DFT results

C2N2O3 (Pnma) by HSE06+D3(BJ) => theoretical electronic band gap 4.30 eV
trigonal BiGe₂ScTe₅ (P3m1, #156), -2% equibiaxial strain in (0001) by hybrid DFT (HSE06) => theoretical electronic band gap 0.86 eV
trigonal GST147, shear strain of +3% between the [0001] and [11̄00] directions by SCAN0 (remark: doubtful) => theoretical electronic band gap 1.08 eV; vs observed: GeSb4Te7 (amorphous): optical gap = 0.5 eV (film, optical transmission)
La2InO2 (I4/mmm) by HSEsol+SOC => theoretical electronic band gap 0.00 eV